VO2 (space group I41/a), on the lattice of NbO2 by DFT-PBEsol => density of states within about 0.4 eV of the Fermi level 0.544 states/eV per atom, spin polarisation near the Fermi level 98.77 %, largest spin moment on one atom 1.217 μB